Simulation summary

r2SCAN+rVV10 gives a slab model of the orthorhombic Pca21 Hf0.5Zr0.5O2 (110) surface (free-standing, 3 cation layers) (polar axis c, Hf and Zr in alternate planes, bare) (remark: the same calculation in HSE06 missed its lab check; it may have no barrier to the lower form; only metastable; the k-mesh can miss a band edge) an ionisation energy (from the bulk band edge, face with the higher vacuum level) of 5.89 eV and an ionisation energy (from the bulk band edge, face with the lower vacuum level) of 5.86 eV.
PBEsol predicts that Pca2₁ HfO2 with 12.5% Gd on cation sites, compensated by vacancies on 3.12% of O sites (stress-free, one quasi-random Hf28Gd4O62 cell, uniform polarization reversal with oxygen crossing the cation planes, through Pbcm) (remark: the same calculation in r2SCAN+rVV10 missed its lab check; real films switch at far lower fields) has an intrinsic coercive field from the path's steepest slope (forward) of 22.5 MV/cm and an intrinsic coercive field from the path's steepest slope (backward) of 29.2 MV/cm.